{"compound": "amorphous Si40O40N18C10H14 cell representing SiOCN with 11 at.% H", "system": "reaction Si-N + NH3 → Si-NH2 + H-N of one molecule with one Si-N bond, for one typical Si–N bond of length 1.77 Å, Si bound to 1 O and 3 N, departing N bound to 3 Si, Si–N–Si angles of 119° and 122° to this bond", "method": "PBE0-D3(BJ) on r2SCAN+rVV10 geometries", "remark": "the same calculation in r2SCAN+rVV10 missed its lab check on reaction energies; the glass is a bond-switching model", "overall reaction energy from the free gas molecule and guest-free glass to the product (negative if downhill) [eV]": 1.22}
{"compound": "amorphous oxide with a metal composition of In:Ga:Zn = 5:1:3", "system": "O atom (bonded to 1 In and 2 Zn; to 2 In and 2 Zn without the defect; 2.87 Å from the defect) at interstitial H (charge -1; as H on metal; nearest metals Zn at 1.7 Å, Ga at 1.7 Å, Zn at 2.8 Å, Zn at 2.9 Å and Ga at 3.1 Å)", "method": "DFT (r2SCAN)", "remark": "such values missed their lab check; a learned potential made the glass; usually not the lowest form at this charge; includes a lasting rearrangement of the glass", "¹⁷O quadrupole coupling C_Q (eQV_zz/h) [MHz]": 4.27, "η (EFG)": 0.84}
{"compound": "Pca2_1 HfO2 (101) slab in vacuum (8 cation layers)", "system": "c-axis polarization, per 36 Å² cell: 1 extra Cl⁻ on the positive side, 1 extra H⁺ on the negative side", "method": "r2SCAN+rVV10", "remark": "not checked against measurements", "bulk-normalized polar displacement at the slab center (component along the bulk polarization) [%]": 107, "magnitude of the cation off-centring relative to the anions, parallel to the surface, at the centre of the film [Å]": 0.210, "cation off-centering with respect to the anion sublattice in the middle of the film, toward the positive face [Å]": 0.226}
{"compound": "gas-phase reaction WOI → WI + O", "method": "PBE0-D3(BJ)", "remark": "not checked against measurements", "ΔH_298K of reaction [kJ mol⁻¹]": 694.7, "entropy change of the reaction at 298 K and 1 bar [J/(mol K)]": 118}